We ran r2SCAN ΔSCF on r2SCAN+rVV10 geometries on a surface Hf atom (bonded to 4 O, and to 5 C of the adsorbate; 0.7 Å below the adsorbate-free surface's top heavy atom) beside intact adsorbed Ru(EtCp)2 on clean (001) face of HfO2 in the monoclinic phase (coverage = 0.95/nm2) (remark: its lab check passed, but had no case like this; the surface is metastable, as it has a lower form; partly dissociated, with a bond stretched by over 18%; its calibration, in a metal, may not carry over; a bond of the surface opens; less sure for a transition metal in a compound) and found that its core-level Hf 4f7/2 binding energy (from the vacuum level of the adsorbate-free surface, calibrated to one measured line) is 21.85 eV.
We ran rev-vdW-DF2 on the band of the bend of OH bonded to Si (mixed with the Si-O stretch of OH bonded to Si; motion of the slab's own bonds; 3 modes per cell) at the reacting site before the step O-H* + Si(nPr)(OMe)3 → O-Si(OMe)3* + C3H8 on hydroxylated α-cristobalite SiO2(101) (single silanols, 4.9 OH/nm²) (supercell cross-section 1.6 nm²) (remark: not checked against measurements) and found that its infrared intensity (per cell, field normal to the surface) is 33 km/mol.